non-SCC DFTB (tight binding) gives rutile-type silicon dioxide ([100] axis strained uniaxially by -1%) an energy relative to the unstrained cell of 0.732 meV/atom and a uniaxial stress, positive in tension of -3.101 GPa.
Stillinger-Weber (force field) gives CdS (cadmium(II) sulfide) (P4₂/mnm, #136) ([110] axis strained uniaxially by -2.4%) an energy relative to the unstrained cell of 5.721 meV/atom and a uniaxial stress, positive in tension of -2.848 GPa.